Simulation summary

We ran LDA on ZrCo₆Ge₃Si₃ (space group P6̄m2, hexagonal) (+1.6% biaxial strain in the (0001) plane) (remark: doubtful: the average over energy may be far from the value at the Fermi level itself, and can even change the other way) and found that its density of states within about 0.4 eV of the Fermi energy is 0.709 states/eV per atom. We ran LDA on Cu₆TeSe₅ (space group P3m1, trigonal) (+2% biaxial strain in the (0001) plane) (remark: doubtful: the k-mesh, or the interpolation on it, may be too coarse) and found that its density of states within about 0.4 eV of the Fermi energy is 0.381 states/eV per atom.